First-principles data

With PET-OMAD-S (machine-learned potential), we obtain for a (112̄0) slab of trigonal SnSi₂Ge₃ (P3m1, #156) (H-terminated 6.1 Å slab) a surface energy referenced to the bulk and molecular H₂ of 0.216 J/m^2.
With PBE, we obtain for a (001) slab of orthorhombic ordered Si₀.₅Ge₀.₅ (Pnma, #62) (H-terminated 10.3 Å slab) a surface energy referenced to the bulk and molecular H₂ of 0.210 J/m^2.
With PBEsol, we obtain for a (0001) slab of 4H-germanium (H-terminated 13.4 Å slab) a surface energy referenced to the bulk and molecular H₂ of 0.295 J/m^2.
With LDA, we obtain for the (100) surface of GeSi3 (Fmm2) (11.7 Å film, hydrogen-capped) a surface energy referenced to the bulk and molecular H₂ of 0.065 J/m^2.
With r²SCAN, we obtain for the (111) surface of diamond cubic Si (Fd-3m) (15.7 Å film, hydrogen-capped) a surface energy referenced to the bulk and molecular H₂ of 0.124 J/m^2.
With PET-OMat-S (machine-learned potential), we obtain for a (111) slab of cubic diamond (carbon) (H-terminated 10.3 Å slab) a surface energy referenced to the bulk and molecular H₂ of -1.006 J/m^2.
With r²SCAN+rVV10, we obtain for the (111) surface of α-Sn (Fd-3m) (3.8 Å film, hydrogen-capped) (remark: doubtful: it includes the strain energy of another functional's geometry) a surface energy referenced to the bulk and molecular H₂ of 0.444 J/m^2.
With PET-MAD-S 1.6+D3(BJ) (machine-learned potential), we obtain for a (110) slab of 3C-silicon carbide (H-terminated 10.8 Å slab) a surface energy referenced to the bulk and molecular H₂ of 0.272 J/m^2.